SnPdZr4 [No. 124] by r2SCAN -> density of electronic states at ε_F 0.97 per eV per atom
B2 MgLa by r2SCAN -> density of electronic states at ε_F 1.07 per eV per atom
Ba2Pd3 [Cmce] by r2SCAN -> density of electronic states at ε_F 0.22 per eV per atom
AlZnRh2 [No. 51] by r2SCAN -> density of electronic states at ε_F 0.28 per eV per atom